Computed values

[SevenNet-0 (machine-learned potential)] ordered Sn0.75Ge0.25O2 in Pmmm, #47, neutral oxygen vacancy (site 1 of 4), 24-atom supercell, referenced to the pure elements: formation energy = 4.21 eV
[SevenNet-0 (machine-learned potential)] Co4Ni in Immm, #71: formation energy = 0.01 eV/atom
[HSE06] InAlAsSb in Pm, Se substituting for Sb (next to 1 Al and 3 In), 1 in 6 (remark: doubtful): substitution energy = -0.17 eV
[r²SCAN] Sr5Mg in R32, Hf substituting for Sr (next to 3 Mg and 9 Sr), 1 in 20: lattice constant a = 7.027 Å, lattice constant c = 20.05 Å, mean distance from the doped site to its 12 nearest neighbours = 3.777 Å, change in volume per atom = -4.162 %
[HSE06+D3] La2PbI2 in R-3m, sheet, 2 layers: ionization energy = 4.60 eV
[LDA] Al2GeS(110) surface in I-42d, #122, 9.9 Å thick layer: ionization energy = 5.11 eV
[HSE06] SrLaAuSTe2 in Cmcm, #63, potassium-on-strontium substitution, substituted fraction x = 1/6 (remark: doubtful: the cells may differ in a second way, such as a distortion that only some of them made, so their differences needn't come from the stated change): computed widest gap near the Fermi level = 1.427 eV, computed gap between filled and empty levels = 0.000 eV
[OFR2] Sr6Mg2N in Fm-3m, #225, neutral strontium vacancy, 36-atom supercell, referenced to the pure elements (remark: doubtful: it includes the strain energy of another functional's geometry): formation energy = 1.11 eV
[r²SCAN] Ti3ZnAl in Cmcm, #63: density of states within about 0.2 eV of the Fermi level = 0.930 states/eV per atom
[PET-OMat-S (machine-learned potential)] Ta4CuTe4Se4 in I-4m2, #119, neutral copper self-interstitial, 26-atom supercell, referenced to the pure elements: formation energy = 0.39 eV
[MN15] cubic indium nitride, chromium-on-indium substitution, substituted fraction x = 1/16 (remark: doubtful: the moment doesn't fit the electron count, so bands are partly filled on this k-mesh): computed widest gap near the Fermi level = 0.350 eV, computed gap between filled and empty levels = 0.000 eV, net spin moment of the cell = 2.75 μB, largest spin moment on one atom = 2.496 μB; vs experiment: undoped InN (zincblende, F-43m): band gap = 0.61 eV (direct)
[HSE06] La2Ir4GaAs3 in P-4m2, #115, neutral lanthanum vacancy, 30-atom supercell, referenced to the pure elements (remark: doubtful: it includes the strain energy of another functional's geometry): formation energy = 4.78 eV
[HSE06] purple plague (AuAl2) in Fm-3m, #225, rhodium-on-aluminum substitution, substituted fraction x = 1/32 (remark: doubtful): density of states within about 0.4 eV of the Fermi level = 0.296 states/eV per atom
[r²SCAN] AlB2-type tantalum diboride(11-20) surface, 7.7 Å thick layer: computed band gap = 0.00 eV; vs experiment: bulk TaB2 (P6/mmm): band gap = 0 eV (metallic, no gap)
[HSE06] La2ScZn in P4mm, (110) surface, 7.5 Å film: computed band gap = 0.00 eV
[r2SCAN+SOC] Sc2IrPt in P4/mmm (remark: doubtful: it includes the strain energy of another functional's geometry): formation energy = -1.21 eV/atom
[HSE06] MnCo4 in I4/m, #87: density of states within about 0.2 eV of the Fermi level = 0.319 states/eV per atom, spin polarisation near the Fermi level = -33.46 %, largest spin moment on one atom = 3.864 μB
[PBEsol] SrV3O7 in Pmmn, #59, gold-on-vanadium substitution (10-fold site), 8.33% Au substitution: net spin moment of the cell = 6 μB, largest spin moment on one atom = 0.669 μB
[r2SCAN+rVV10+SOC] ScPt4Al3 in R-3m, #166: density of states within about 0.2 eV of the Fermi level = 0.293 states/eV per atom
[PBEsol] cuprite copper(I) oxide(311) surface, 7.6 Å thick layer: computed band gap = 0.00 eV; vs experiment: bulk Cu2O (cuprite, Pn-3m): band gap = 2.0 eV
[HSE06] In5AlAs5Sb in P3m1, #156, neutral indium self-interstitial, calculated in a cell of 36 atoms: computed gap between filled and empty levels = 0.000 eV
[LDA] YFe2GeP(100) surface in I4mm, #107, 5.8 Å thick layer: density of states within about 0.2 eV of the Fermi level = 1.078 states/eV per atom, spin polarisation near the Fermi level = -33.48 %, largest spin moment on one atom = 0.924 μB
[BEEF-vdW] HgZn2S3 in P21, Bi substituting for Hg, 1 in 4 (remark: doubtful: it includes the strain energy of another functional's geometry): substitution energy = 0.52 eV
[PBEsol] La3PtCu in C2/m, #12 (remark: without LO-TO splitting): highest zone-center phonon frequency = 180 cm-1